Computed values

Task: estimate the HSE06 result for substitutional Ga on the As site in Sb₂AsS₂ [C2/m] (25% Ga-doped).
Answer: calculated largest eigenvalue gap in the neighborhood of the Fermi level 0.925 eV and calculated occupied-unoccupied gap 0.925 eV